DFT results

HSE06 gives Co2RuZnC [P4/mmm] a calculated energy gap of 0.0 eV.
r²SCAN+U predicts that Cs₂TlMoF₆ [Fm3̄m] has a K_0 of 39 GPa.
r2SCAN predicts that TiTaAuC [R3m] has an imaginary part of the interband dielectric function at 0.5 eV of 77, an imaginary part of the interband dielectric function at 0.75 eV of 81, an imaginary part of the interband dielectric function at 1 eV of 50, an imaginary part of the interband dielectric function at 1.25 eV of 40, an imaginary part of the interband dielectric function at 1.5 eV of 29 and an imaginary part of the interband dielectric function at 2 eV of 20.
r²SCAN+rVV10 gives C14H14CuN4O6 [P-1] an n-type DOS effective mass of 7.5 m_0, a N_c at 300 K of 5.2e+20 per cm³, an E(next same-spin CB) − E(lowest CB) of 0.05 eV, an E_CBM(opposite spin) − E_CBM of 0.08 eV, a hole effective mass of 5.4 m_0 and a m*_DOS,h of 6.6 m_0.
r²SCAN+rVV10 predicts that C₁₄H₂₀N₂O₁₀ [P1̄] has an elastic modulus c11 of 26.7 GPa, an elastic modulus c12 of 11.8 GPa, an elastic modulus c13 of 11.6 GPa, an elastic modulus c22 of 45.0 GPa, an elastic modulus c23 of 8.0 GPa and an elastic modulus c33 of 24.1 GPa.
r2SCAN gives Sc₃MgPd₄ [R3̄m] a Sc-3d N(E_F) per eV per Sc atom of 0.75 and a Pd-4d N(E_F) per eV per Pd atom of 0.18.
HSE06 predicts that Fr₂RbScF₆ [Fm3̄m] has a calculated energy gap of 8.4 eV.
r2SCAN predicts that Sr₂CuZn₄Si₃ [P4̄m2] has a magnitude of e²qQ/h at the Cu site of 5.09 MHz and a max. NQR freq. (Cu) of 2.54 MHz.
r2SCAN predicts that ScRuPtGa [F4̄3m] has an imaginary part of the interband dielectric function at 3 eV of 16 and an imaginary part of the interband dielectric function at 5 eV of 15.
r²SCAN+U gives Ag₃MnCl₂F₆ [C2/m] a density of states at the Fermi energy of 0.32 per eV per atom.
r2SCAN predicts that Fe₂Rh [P4/mmm] has a volume per atom of 13 Å³ per atom.
HSE06 gives Ag₂ZnGeTe₄ [I4̄2m] a calculated energy gap of 0.3 eV.